| formula | symmetry | method | compression modulus [GPa] |
|---|---|---|---|
| barium vanadium oxide BaVO3 | I4/mcm, #140 | r2SCAN+U | 157 |